DFT results

[r²SCAN] RuMo (R-3m): softest optical mode frequency at q = 0 (negative if unstable) = 106.9 cm^-1
[PBEsol] ordered Ge₀.₅Si₀.₅C (R3m), (0001)-plane biaxial strain: +2%: softest optical mode frequency at q = 0 (negative if unstable) = 162.3 cm^-1, average κ_L at 300 K = 144.1 W/m·K, basal-plane (⊥ c) lattice thermal conductivity at T = 300 K = 165.2 W/m·K, isotopically pure lattice thermal conductivity κ_pure at 300 K, averaged over x, y and z = 183.8 W/m·K
[PBEsol] B1 NaCl, +0.8% strain applied along the [110] axis: softest optical mode frequency at q = 0 (negative if unstable) = 166.9 cm^-1
[PBEsol] In₅Sn (R32): softest optical mode frequency at q = 0 (negative if unstable) = 21.61 cm^-1